Ba5Nb6O18 (space group P4/mmm) by DFT-r2SCAN → formation enthalpy -3.12 eV per atom
Fe9Si12B3O40NH8 (space group P1) by r²SCAN+U+rVV10 → formation enthalpy -2.27 eV per atom
KSc3Ta2W2O16 (space group P2/c) by DFT-r2SCAN → formation enthalpy -3.09 eV per atom
Ca2ZnAl (space group Pmc21) by DFT-r2SCAN → formation enthalpy -0.24 eV per atom
Sr3TeO6 (tristrontium tellurate) (space group Pa-3) by DFT-PBEsol → formation enthalpy -2.32 eV per atom
ZnAlSbTe (space group Pmn21) by r²SCAN+rVV10 → formation enthalpy -0.38 eV per atom
tetrahedrite-type Cu12Sb4Se13 by DFT-r2SCAN → formation enthalpy -0.20 eV per atom
Ta8W6Mo2PtC8N7 (space group P-6m2) by DFT-PBEsol → formation enthalpy -0.72 eV per atom
Cs6RbSiAs7S15 (space group P1) by r²SCAN+rVV10 → formation enthalpy -0.79 eV per atom
Ba2CuO3 (space group Immm) by r²SCAN+U → formation enthalpy -2.25 eV per atom
HoGaPO (space group P63/mmc) by DFT-r2SCAN → formation enthalpy -2.14 eV per atom
Na4SnS4 (sodium orthothiostannate) (space group P-421c) by r²SCAN+rVV10 → formation enthalpy -1.15 eV per atom
Sr3Rh2O9 (space group R-3c) by DFT-r2SCAN → formation enthalpy -1.76 eV per atom
Bi2O2S (bismuth oxysulphide) (space group Pnnm) by r²SCAN+rVV10 → formation enthalpy -1.11 eV per atom
Sc3Ti2Ge3 (space group Cmcm) by DFT-r2SCAN → formation enthalpy -0.75 eV per atom
W3FeB3 (space group Cmcm) by DFT-r2SCAN → formation enthalpy -0.38 eV per atom
TaRh6Zn5 (space group Cmmm) by DFT-r2SCAN → formation enthalpy -0.58 eV per atom
TlAg2InS4 (space group I-4) by r²SCANh → formation enthalpy -0.43 eV per atom
(COS)(CO2)8 (space group Cm) by r²SCAN+D3 → formation enthalpy -1.27 eV per atom
PbMn15S16 (space group R-3m) by DFT-HSE06 → formation enthalpy -1.10 eV per atom
CuInSiSe4 (space group I-4) by r²SCAN+rVV10 → formation enthalpy -0.53 eV per atom
Lu14AgBi16InO48 (space group P1) by r²SCANh → formation enthalpy -2.33 eV per atom
Zr5RuSb3 (space group P63/mcm) by DFT-r2SCAN → formation enthalpy -0.72 eV per atom
ZrNbTe8 (space group P4/mcc) by r²SCAN+rVV10 → formation enthalpy -0.51 eV per atom